{"compound": "substitutional carbon on the oxygen site with additional hydrogen in the vicinity of the amorphous Al₂O₃/bixbyite In₂O₃(001) interface", "system": "6.2 Å past interface 1 into the bixbyite In₂O₃", "method": "r²SCAN", "remark": "one site in one model; includes a wider rearrangement of the stack; an unsure charge correction; its depth differs with its charge; the passivant doesn't stay bonded at the defect; not checked against measurements", "binding energy (positive if bound) relative to interstitial H 7.3 Å into the bixbyite In2O3 (Fermi level at the VBM of bixbyite In2O3) [eV]": -0.91, "binding energy (positive if bound) relative to interstitial H 7.3 Å into the bixbyite In2O3 (Fermi level at mid-gap of bixbyite In2O3) [eV]": -0.91}